Simulation summary

orthorhombic Tl3FrI4 in #65, Pb-for-Tl substitution (site 1 of 2), 1 in 12 by PBEsol → substitution energy 1.33 eV
In2Al2BAs5 in R3m, (11-20) surface, 4.0 Å film by HSE06 → EA 3.57 eV
(11-20) rhombohedral GaRhSr2 surface in #160, 6.4 Å film by HSE06 (remark: doubtful: it includes the strain energy of another functional's geometry) → surface energy σ 0.68 J/m^2
orthorhombic ZrCdTlF7 in #63, Zn-for-Cd substitution, 1 in 4 by PET-OMat-S (machine-learned potential) → substitution energy -0.05 eV
monoclinic Ti7TaSi7Ge in #6 by HSE06 → mean density of states in a window of roughly ±0.4 eV centred on EF 0.405 states/eV per atom
trigonal Sn3ZrS7Se in #156, neutral Sn monovacancy (site 2 of 3), 36-atom cell, from the pure elements by r2SCAN-L (remark: doubtful: it includes the strain energy of another functional's geometry) → E_form 6.01 eV
rhombohedral SnGeSeTe in #160, neutral antisite Te on the Sn sublattice, 28-atom cell by PBEsol → theoretical ε(lowest unoccupied) − ε(highest occupied) 0.000 eV
1T-zirconium(IV) telluride, Pd-for-Zr substitution, 1 in 9 by HSE06 → mean density of states in a window of roughly ±0.4 eV centred on EF 0.223 states/eV per atom
AuGeP2 in I-42d, (110) surface, 9.8 Å film by r2SCAN+SOC (remark: doubtful: it includes the strain energy of another functional's geometry) → surface energy σ 0.62 J/m^2
orthorhombic AgCNS in #58, Se-for-N substitution, 1 in 8 by TM (remark: doubtful: it includes the strain energy of another functional's geometry) → substitution energy 1.96 eV
trigonal HgCdTe2 in #156 by B1WC → theoretical largest spacing between adjacent energy levels near the Fermi level 0.564 eV, theoretical ε(lowest unoccupied) − ε(highest occupied) 0.564 eV
Mn2Fe5Al in I4/mmm by HSE06 (remark: doubtful: the run may have ended in a false, metastable or unconverged electronic or spin state) → mean density of states in a window of roughly ±0.2 eV centred on EF 0.333 states/eV per atom, degree of spin polarisation around EF -49.52 %, maximum spin magnetic moment on a single atom 2.838 Bohr magnetons
(10-10) trigonal Zn6Se5Te surface in #157, 12.1 Å film by Stillinger-Weber (force field) → surface energy σ 0.91 J/m^2
(11-20) rhombohedral Cu6NiCo surface in #160, 5.0 Å film by PBEsol → mean density of states in a window of roughly ±0.2 eV centred on EF 0.699 states/eV per atom, degree of spin polarisation around EF -41.85 %, maximum spin magnetic moment on a single atom 1.891 Bohr magnetons
Ru2Co3Cu5 in P-6m2, Fe substituting for Ru, 25% Fe by r2SCAN → a 2.573 Å, lattice parameter c 20.48 Å, average distance from the dopant site to its 12 nearest neighbors 2.512 Å, volume change per atom -0.660 %
rhombohedral PdCr3N in #166, Ni-for-Pd substitution, 1 in 7 by PET-OMat-S (machine-learned potential) → substitution energy 0.35 eV
Pd3In in P63/mmc, (0001) surface, 20.4 Å film by WC (remark: doubtful: it includes the strain energy of another functional's geometry) → surface energy σ 1.41 J/m^2
CdZn7SeTe7 in P1, neutral Te-on-Zn antisite (site 6 of 7), 32-atom cell, from the pure elements by HSE06 (remark: doubtful: it includes the strain energy of another functional's geometry) → E_form 3.16 eV
orthorhombic AuMgBaSiGe in #20 by LDA (remark: doubtful: it includes the strain energy of another functional's geometry) → ΔE_mix vs. I-4m2 BaMgAuSi2 and I-4m2 BaMgAuGe2 -1.176 meV/atom
RbK2IrH6 in Fm-3m by LDA → theoretical largest spacing between adjacent energy levels near the Fermi level 3.116 eV, theoretical ε(lowest unoccupied) − ε(highest occupied) 3.116 eV
hexagonal zinc metatitanate, Ge-for-Ti substitution, 1 in 8 by HSE06 → theoretical largest spacing between adjacent energy levels near the Fermi level 4.863 eV, theoretical ε(lowest unoccupied) − ε(highest occupied) 4.863 eV [observed: undoped ZnTiO3 (R-3): band gap 3.1 eV]
monoclinic AlGa3P2Sb2 in #5, neutral Sb monovacancy, 32-atom cell, from the pure elements by HSE06 (remark: doubtful: it includes the strain energy of another functional's geometry) → E_form 3.36 eV
triclinic Pt3Hf2Se5Te5 in #1, neutral Te monovacancy (site 2 of 5), 30-atom cell by r2SCAN+D3(BJ) → average outward movement of the atoms coordinating the defect site 0.012 Å, max. displacement of host atoms 0.266 Å
orthorhombic NbHf3CN2 in #44, neutral Hf monovacancy (site 2 of 3), 35-atom cell, from the pure elements by r2SCAN → E_form 2.81 eV
rhombohedral Al2B3P4As in #160, Ge-for-P substitution (next to 3 B), 1 in 16 by r2SCAN → a 3.485 Å, lattice parameter c 44.23 Å, average distance from the dopant site to its 3 nearest neighbors 2.146 Å, volume change per atom 0.119 %
(010) monoclinic Zn5Au surface in #11, 16.0 Å film by r2SCAN → nearest-neighbor distance averaged over all atoms 2.604 Å, film thickness (nucleus to nucleus) 14.68 Å, separation of the closest pair of atoms 2.545 Å
TlIO4 in I41/a, neutral O vacancy, 24-atom cell, from the pure elements by HSE06 (remark: doubtful: it includes the strain energy of another functional's geometry) → E_form -0.33 eV
tetragonal Ag2Ni6Rh7Al in #121 by PBEsol → ΔHf 0.00 eV/atom
orthorhombic distrontium copper trioxide in #71, Ta-for-Cu substitution, 1 in 5 by r2SCAN → a 3.544 Å, cell parameter along the b axis 3.964 Å, lattice parameter c 12.76 Å, average distance from the dopant site to its 4 nearest neighbors 1.946 Å, volume change per atom 3.264 %
(100) monoclinic InAgRbCl6 surface in #5, 3.5 Å film by PBEsol → work function 6.11 eV
rhombohedral Ga3B2P5 in #160 by DD-PBE0 → theoretical largest spacing between adjacent energy levels near the Fermi level 1.225 eV, theoretical ε(lowest unoccupied) − ε(highest occupied) 1.225 eV
trigonal Ga2Ni2LaMg in #164 by HSE12s → mean density of states in a window of roughly ±0.2 eV centred on EF 0.483 states/eV per atom